- Zn at the Σ7 (321)[-111] symmetric tilt grain boundary in fcc Ir, substituting for Ir, 3.62 solute atoms per nm²: PBEsol+SOC + Landauer transport (remark: the same calculation in r2SCAN missed its lab check on pure metals' clean boundaries; may not be converged) increase in resistance-area product over the clean boundary 0.061 fΩ m², resistance-area product 0.804 fΩ m², mean probability of electron backscattering at the interface 60.6 %, Landauer conductance divided by cross-sectional area 0.7531 ×10¹⁵ S/m²
- B at the Σ5 (001) twist grain boundary in bcc W, interstitial, 1.99 solute atoms per nm²: PBEsol + Landauer transport (remark: the same calculation in r2SCAN missed its lab check on pure metals' clean boundaries; may not be converged) increase in resistance-area product over the clean boundary -0.020 fΩ m², resistance-area product 1.87 fΩ m², mean probability of electron backscattering at the interface 64.4 %, Landauer conductance divided by cross-sectional area 0.3437 ×10¹⁵ S/m²
- Ta at the Σ9 (221)[1-10] symmetric tilt grain boundary in fcc Rh, replacing Rh, 1.15 solute atoms per nm²: LAK + Landauer transport (remark: the same calculation in r2SCAN missed its lab check on pure metals' clean boundaries; may not be converged) increase in resistance-area product over the clean boundary 0.051 fΩ m², resistance-area product 0.448 fΩ m², mean probability of electron backscattering at the interface 50.4 %, Landauer conductance divided by cross-sectional area 1.126 ×10¹⁵ S/m²